When a substitutional W impurity at the Al site in wurtzite aluminium nitride (charge 0, spin 3/2, about Cs symmetry, nucleus: Al with 4 N at 1.87 to 1.90 Å, 3.18 Å from the atom with the most spin, mean of 2 alike) is calculated with DD-PBE0 on HSE06 geometries (remark: the ground state is unsure; the isotropic part lacks core polarization), the isotropic hyperfine parameter a for ²⁷Al is 12.4 MHz and the ²⁷Al anisotropic hyperfine constant b (A∥ = a + 2b) is 0.91 MHz.